DFT results

With LDA, we obtain for Sr4Ti3O10:Al,Nb (RP structure, 1 Al_Ti and 1 Nb_Ti per 2 f.u.) (lowest arrangement found, stress-free, space group C2/m, the ideal Ruddlesden-Popper cell's axes a ≤ b) (remark: the same calculation in r2SCAN+rVV10 missed its lab check; its symmetry isn't settled) a wavenumber of the soft transverse optical phonon polarised along a of 135 cm⁻¹, a polar soft-mode frequency ωSM along b of 136 cm⁻¹, a soft-mode wavenumber along c of 180 cm⁻¹, a proportion of the ionic dielectric response along a arising from the soft phonon of 0.60, a fractional soft-mode contribution to ε_ion along b of 0.64 and a proportion of the ionic dielectric response along c arising from the soft phonon of 0.33. Calculations on RP-structured Sr2ZrO4 (pseudomorphic (001) layer, in-plane strain εxx = εyy = 0%, P42/ncm, indexed on the ideal RP cell with b ≥ a) with r²SCAN+rVV10 (remark: this method missed its lab check; r2SCAN+rVV10 missed a lab check of how strain shifts anatase's soft mode) yield a wavenumber of the soft transverse optical phonon polarised along a of 144 cm⁻¹, a polar soft-mode frequency ωSM along b of 144 cm⁻¹, a soft-mode wavenumber along c of 177 cm⁻¹, a proportion of the ionic dielectric response along a arising from the soft phonon of 0.23, a fractional soft-mode contribution to ε_ion along b of 0.23 and a proportion of the ionic dielectric response along c arising from the soft phonon of 0.29. With LDA, we obtain for perovskite SrTiO3 with 5 Hf for Ti in 8 formula units (one quasi-random cell, stress-free, space group P1, pseudocubic axes a ≤ b ≤ c) (remark: the same calculation in r2SCAN+rVV10 missed its lab check; the cell is polar, so this may be a frozen ferroelectric's response; omits the quantum motion that keeps real SrTiO3 non-polar) a wavenumber of the soft transverse optical phonon polarised along a of 224 cm⁻¹, a polar soft-mode frequency ωSM along b of 75 cm⁻¹, a soft-mode wavenumber along c of 71 cm⁻¹, a proportion of the ionic dielectric response along a arising from the soft phonon of 0.16, a fractional soft-mode contribution to ε_ion along b of 0.08 and a proportion of the ionic dielectric response along c arising from the soft phonon of 0.14. Calculations on Ruddlesden-Popper Ba4Zr3O10 (stress-free, space group Cmce, the ideal Ruddlesden-Popper cell's axes a ≤ b) with LDA (remark: the same calculation in r2SCAN+rVV10 missed its lab check; its symmetry isn't settled; one mode may be slightly unstable) yield a wavenumber of the soft transverse optical phonon polarised along a of 101 cm⁻¹, a polar soft-mode frequency ωSM along b of 101 cm⁻¹, a soft-mode wavenumber along c of 134 cm⁻¹, a proportion of the ionic dielectric response along a arising from the soft phonon of 0.39, a fractional soft-mode contribution to ε_ion along b of 0.39 and a proportion of the ionic dielectric response along c arising from the soft phonon of 0.45. With PBEsol, we obtain for rutile TiO2 with 2 Ga for Ti and 1 O vacancy in 8 formula units (lowest arrangement found, (110) film clamped to the lattice of RuO2, space group P1, the ideal rutile cell's axes a ≤ b) (remark: the same calculation in r2SCAN+rVV10 missed its lab check; for one orientation of the dopants; the cell is polar, so this may be a frozen ferroelectric's response; r2SCAN+rVV10 missed a lab check of how strain shifts anatase's soft mode; undoped rutile TiO2 comes out much too soft) a wavenumber of the soft transverse optical phonon polarised along a of 75 cm⁻¹, a polar soft-mode frequency ωSM along b of 75 cm⁻¹, a soft-mode wavenumber along c of 117 cm⁻¹, a proportion of the ionic dielectric response along a arising from the soft phonon of 0.29, a fractional soft-mode contribution to ε_ion along b of 0.22 and a proportion of the ionic dielectric response along c arising from the soft phonon of 0.31. With r²SCAN+rVV10, we obtain for a perovskite cell of 4 SrTiO3 units with 3 of its strontium atoms replaced by barium (lowest arrangement found, (001) film at +1% biaxial strain, space group Pmm2, pseudocubic axes a ≤ b) (remark: this method missed its lab check; for one orientation of the dopants; the cell is polar, so this may be a frozen ferroelectric's response; r2SCAN+rVV10 missed a lab check of how strain shifts anatase's soft mode; omits the quantum motion that keeps real SrTiO3 non-polar) a wavenumber of the soft transverse optical phonon polarised along a of 164 cm⁻¹, a polar soft-mode frequency ωSM along b of 164 cm⁻¹, a soft-mode wavenumber along c of 76 cm⁻¹, a proportion of the ionic dielectric response along a arising from the soft phonon of 0.16, a fractional soft-mode contribution to ε_ion along b of 0.16 and a proportion of the ionic dielectric response along c arising from the soft phonon of 0.97. With PBEsol, we obtain for RP-structured Sr3Ti2O7 ((001) film clamped to the lattice of SrRuO3, space group I4/mmm, the ideal Ruddlesden-Popper cell's axes a ≤ b) (remark: the same calculation in r2SCAN+rVV10 missed its lab check; r2SCAN+rVV10 missed a lab check of how strain shifts anatase's soft mode) a wavenumber of the soft transverse optical phonon polarised along a of 71 cm⁻¹, a polar soft-mode frequency ωSM along b of 71 cm⁻¹, a soft-mode wavenumber along c of 191 cm⁻¹, a proportion of the ionic dielectric response along a arising from the soft phonon of 0.45, a fractional soft-mode contribution to ε_ion along b of 0.45 and a proportion of the ionic dielectric response along c arising from the soft phonon of 0.33. With LDA, we obtain for perovskite SrTiO3 ((111) film at -3% biaxial strain, space group C2/m, pseudocubic axes a ≤ b ≤ c) (remark: the same calculation in r2SCAN+rVV10 missed its lab check; r2SCAN+rVV10 missed a lab check of how strain shifts anatase's soft mode; omits the quantum motion that keeps real SrTiO3 non-polar) a wavenumber of the soft transverse optical phonon polarised along a of 121 cm⁻¹, a polar soft-mode frequency ωSM along b of 121 cm⁻¹, a soft-mode wavenumber along c of 121 cm⁻¹, a proportion of the ionic dielectric response along a arising from the soft phonon of 0.54, a fractional soft-mode contribution to ε_ion along b of 0.35 and a proportion of the ionic dielectric response along c arising from the soft phonon of 0.35. With PBEsol, we obtain for RP-structured Sr3Zr2O7 (fully relaxed, space group Cmc2_1, axes of the ideal Ruddlesden-Popper cell with a ≤ b) (remark: the same calculation in r2SCAN+rVV10 missed its lab check) a wavenumber of the soft transverse optical phonon polarised along a of 134 cm⁻¹, a polar soft-mode frequency ωSM along b of 134 cm⁻¹, a soft-mode wavenumber along c of 152 cm⁻¹, a proportion of the ionic dielectric response along a arising from the soft phonon of 0.19, a fractional soft-mode contribution to ε_ion along b of 0.19 and a proportion of the ionic dielectric response along c arising from the soft phonon of 0.16. Calculations on a (001)-oriented rock-salt SrO/BaO superlattice (repeated bilayers of 2 and 2 cation planes, free of stress, P4/nmm symmetry, pseudocubic axes chosen so that a ≤ b) with LDA (remark: the same calculation in r2SCAN+rVV10 missed its lab check) yield a wavenumber of the soft transverse optical phonon polarised along a of 136 cm⁻¹, a polar soft-mode frequency ωSM along b of 136 cm⁻¹, a soft-mode wavenumber along c of 120 cm⁻¹, a proportion of the ionic dielectric response along a arising from the soft phonon of 0.80, a fractional soft-mode contribution to ε_ion along b of 0.80 and a proportion of the ionic dielectric response along c arising from the soft phonon of 0.65. Calculations on rutile TiO2 with 2 Y for Ti and 1 O vacancy in 24 formula units (lowest arrangement found, stress-free, space group P1, the ideal rutile cell's axes a ≤ b) with PBEsol (remark: the same calculation in r2SCAN+rVV10 missed its lab check; the rutile cell can't hold a distortion that may lower it; the cell is polar, so this may be a frozen ferroelectric's response; undoped rutile TiO2 comes out much too soft) yield a wavenumber of the soft transverse optical phonon polarised along a of 118 cm⁻¹, a polar soft-mode frequency ωSM along b of 52 cm⁻¹, a soft-mode wavenumber along c of 36 cm⁻¹, a proportion of the ionic dielectric response along a arising from the soft phonon of 0.08, a fractional soft-mode contribution to ε_ion along b of 0.11 and a proportion of the ionic dielectric response along c arising from the soft phonon of 0.47. With PBEsol, we obtain for rutile TiO2 with 1 Mg for Ti and 1 O vacancy in 8 formula units (lowest arrangement found, (101) film clamped to the lattice of IrO2, space group P1, the ideal rutile cell's axes) (remark: the same calculation in r2SCAN+rVV10 missed its lab check; for one orientation of the dopants; the cell is polar, so this may be a frozen ferroelectric's response; r2SCAN+rVV10 missed a lab check of how strain shifts anatase's soft mode; undoped rutile TiO2 comes out much too soft) a wavenumber of the soft transverse optical phonon polarised along a of 43 cm⁻¹, a polar soft-mode frequency ωSM along b of 43 cm⁻¹, a soft-mode wavenumber along c of 93 cm⁻¹, a proportion of the ionic dielectric response along a arising from the soft phonon of 0.14, a fractional soft-mode contribution to ε_ion along b of 0.15 and a proportion of the ionic dielectric response along c arising from the soft phonon of 0.21.